At the RPBE + transition-state theory with a kT/h prefactor level, a Si dangling bond (backed by three Si, a centre of the Pb family) near the interface of SiO2/Si0.75Ge0.25(110) strained to Si (0.9 Å into the Si0.75Ge0.25 from interface 1, total charge 0, reaction: Si• + H2O → Si-OH + H) (remark: one path at one site in one model; the bonds that change differ from those named; the released atom ends up bonded, not free; not checked against measurements) shows a log10 of the backward rate constant in s⁻¹, including ZPE correction, at 125 °C of 7.0 and a log10 of the backward rate constant in s⁻¹, including ZPE correction, at 400 °C of 9.7.
According to HSE06 + transition-state theory with a kT/h prefactor, a N3≡Ga• dangling bond near the SiO2/Al0.25Ga0.75N polar-face interfaces (0.6 Å into the Al0.25Ga0.75N from interface 1, the metal face, (0001), of Al0.25Ga0.75N against SiO2, total charge 0, reaction: Ga• + HCl → Ga-Cl + H) (remark: one path at one site in one model; the released atom ends up bonded, not free; an end point may not be fully relaxed; may include a change elsewhere in the stack; more than one step, with one saddle converged; not checked against measurements) has a log10 of the backward rate constant in s⁻¹, including ZPE correction, at 125 °C of 2.9 and a log10 of the backward rate constant in s⁻¹, including ZPE correction, at 400 °C of 7.2.
According to HISS + transition-state theory with a kT/h prefactor, a Ga dangling bond backed by two As atoms and one O atom near the Al2O3 interface with the cation-terminated (001) face of In0.5Ga0.5As (0.5 Å into the In0.5Ga0.5As from interface 2, the lower cation-terminated (001) face of In0.5Ga0.5As against Al2O3, total charge +1, reaction: Ga-H → bare Ga + H in a nearby bond) (remark: one path at one site in one model; the bonds that change differ from those named; an end point may not be fully relaxed; the products have a lower arrangement; not checked against measurements) has a log10 of the backward rate constant in s⁻¹, including ZPE correction, at 125 °C of 8.9 and a log10 of the backward rate constant in s⁻¹, including ZPE correction, at 400 °C of 10.8.
At the HSE06 + transition-state theory with a kT/h prefactor level, O vacancy in the vicinity of the a-SiO2/a-ZrO2 interface (1.2 Å into the amorphous ZrO2 from interface 1, total charge 0, reaction: the O vacancy + H2 → 2 H on its cations) (remark: one path at one site in one model; the bonds that change differ from those named; the H2 is bound to the site; may include a change elsewhere in the stack; not checked against measurements) shows a log10 of the backward rate constant in s⁻¹, including ZPE correction, at 125 °C of -7.2 and a log10 of the backward rate constant in s⁻¹, including ZPE correction, at 400 °C of 1.2.
According to r²SCAN + transition-state theory with a kT/h prefactor, a near-interfacial V_O center in the Al2O3 (amorphous)/β-Ga2O3(-201) stack (0.7 Å into the amorphous Al2O3 from interface 2, total charge 0, reaction: the O vacancy + H2 → 2 H on its cations) (remark: one path at one site in one model; not checked against measurements) has a log10 of the backward rate constant in s⁻¹, including ZPE correction, at 125 °C of -8.5 and a log10 of the backward rate constant in s⁻¹, including ZPE correction, at 400 °C of 0.5.
According to HSE06 + transition-state theory with a kT/h prefactor, a Ge dangling bond (backed by three O) near the interface of GeO2 on Ge(001) (3.7 Å into the amorphous GeO2 from interface 2, total charge 0, reaction: Ge-H + H′2 → Ge-H′ + HH′) (remark: one path at one site in one model; the products have a lower arrangement; not checked against measurements) has a log10 of the backward rate constant in s⁻¹, including ZPE correction, at 125 °C of -23.7 and a log10 of the backward rate constant in s⁻¹, including ZPE correction, at 400 °C of -8.5.
According to HSE06 + transition-state theory with a kT/h prefactor, O vacancy close to the Si(001)/Si4O5N2 interface (0.3 Å into the amorphous Si4O5N2 from interface 1, total charge +1, reaction: Si-H-Si → Si-Si + H on a nearby anion) (remark: one path at one site in one model; an end point may not be fully relaxed; more than one step, with one saddle converged; the products have a lower arrangement; not checked against measurements) has a log10 of the backward rate constant in s⁻¹, including ZPE correction, at 125 °C of 8.6 and a log10 of the backward rate constant in s⁻¹, including ZPE correction, at 400 °C of 10.6.
According to HSE06 + transition-state theory with a kT/h prefactor, a Si dangling bond (backed by two O and one Si) near the interface of SiO2 on Si(110) (1.4 Å into the amorphous SiO2 from interface 1, total charge 0, reaction: Si-H + H2O → Si-OH + H2) (remark: one path at one site in one model; the products have a lower arrangement; not checked against measurements) has a log10 of the backward rate constant in s⁻¹, including ZPE correction, at 125 °C of -9.3 and a log10 of the backward rate constant in s⁻¹, including ZPE correction, at 400 °C of 0.0.
According to HISS + transition-state theory with a kT/h prefactor, O vacancy in the vicinity of the a-SiO2/a-HfO2 interface (1.5 Å into the amorphous SiO2 from interface 1, total charge 0, reaction: the O vacancy + H2 → 2 H on its cations) (remark: one path at one site in one model; the H2 is bound to the site; not checked against measurements) has a log10 of the backward rate constant in s⁻¹, including ZPE correction, at 125 °C of 2.0 and a log10 of the backward rate constant in s⁻¹, including ZPE correction, at 400 °C of 6.7.
According to r²SCAN+rVV10 + transition-state theory with a kT/h prefactor, Si dangling bond back-bonded to two Si and one O near the HfO2/Si(001) interface (0.6 Å into the Si from interface 2, the lower (001) face of Si against HfO2, total charge 0, reaction: Si-H + H′2 → Si-H′ + HH′) (remark: one path at one site in one model; the products have a lower arrangement; the same calculation in HSE06 missed its lab check) has a log10 of the backward rate constant in s⁻¹, including ZPE correction, at 125 °C of -2.4 and a log10 of the backward rate constant in s⁻¹, including ZPE correction, at 400 °C of 4.1.
At the RPBE + transition-state theory with a kT/h prefactor level, a regular Si-O bond near the interface of HfO2/SiO2 on Si0.75Ge0.25(001) strained to Si (0.5 Å into the amorphous SiO2 from interface 1, the upper (001) face of Si0.75Ge0.25 against SiO2, total charge 0, reaction: Si-O + H2O → Si-OH + H-O) (remark: one path at one site in one model; the end differs between HSE06 and r2SCAN; not checked against measurements) shows a log10 of the backward rate constant in s⁻¹, including ZPE correction, at 125 °C of 9.7 and a log10 of the backward rate constant in s⁻¹, including ZPE correction, at 400 °C of 11.2.
At the RPBE + transition-state theory with a kT/h prefactor level, trivalent Si center back-bonded to two Si atoms and one O atom near the interface of Si(001)/SiO2/HfO2 (0.5 Å into the Si from interface 4, the lower (001) face of Si against SiO2, total charge 0, reaction: among the atoms of Si-H + HF, a step that breaks Si-H, O-H and Hf-F and forms Si-F, Hf-H and H-H) (remark: one path at one site in one model; a more direct path may be much lower; not checked against measurements) shows a log10 of the backward rate constant in s⁻¹, including ZPE correction, at 125 °C of -17.4 and a log10 of the backward rate constant in s⁻¹, including ZPE correction, at 400 °C of -4.8.
According to LC-ωPBE + transition-state theory with a kT/h prefactor, an interface-adjacent O vacancy for o-Hf0.5Zr0.5O2(100) on a-SiO2 (5.0 Å into the amorphous SiO2 from interface 1, total charge 0, reaction: Si-Si + a free H atom → Si• + H-Si, or a bridge of H) (remark: one path at one site in one model; may include a change elsewhere in the stack; not checked against measurements) has a log10 of the backward rate constant in s⁻¹, including ZPE correction, at 125 °C of -2.3 and a log10 of the backward rate constant in s⁻¹, including ZPE correction, at 400 °C of 4.2.
According to r²SCAN + transition-state theory with a kT/h prefactor, regular O atom near the a-Al2O3/a-InGaZn4O7 interface (0.1 Å into the amorphous Al2O3 from interface 1, total charge +1, reaction: O-H → H on another O, sought towards the channel's middle) (remark: one path at one site in one model; not checked against measurements) has a log10 of the backward rate constant in s⁻¹, including ZPE correction, at 125 °C of 10.3 and a log10 of the backward rate constant in s⁻¹, including ZPE correction, at 400 °C of 11.6.
According to RPBE + transition-state theory with a kT/h prefactor, a C dangling bond (backed by three C, a C on a Si site of the top layer) near the interface of SiO2 on the polar faces of 4H-SiC (model 4) (0.9 Å into the 4H-SiC from interface 1, the Si face, (0001), of 4H-SiC against SiO2, total charge 0, reaction: C-H + H2O → C-OH + H2) (remark: one path at one site in one model; the products have a lower arrangement; not checked against measurements) has a log10 of the backward rate constant in s⁻¹, including ZPE correction, at 125 °C of -5.5 and a log10 of the backward rate constant in s⁻¹, including ZPE correction, at 400 °C of 2.2.
At the r²SCAN + transition-state theory with a kT/h prefactor level, oxygen vacancy (V_O) close to the interface between amorphous SiO2 and amorphous InGaZnO4 (model 2) (2.1 Å into the amorphous InGaZnO4 from interface 2, total charge +1, reaction: H in the O vacancy → the vacancy + H on a nearby anion) (remark: one path at one site in one model; an end point may not be fully relaxed; may include a change elsewhere in the stack; the end differs between HSE06 and r2SCAN; not checked against measurements) shows a log10 of the backward rate constant in s⁻¹, including ZPE correction, at 125 °C of 7.4 and a log10 of the backward rate constant in s⁻¹, including ZPE correction, at 400 °C of 9.9.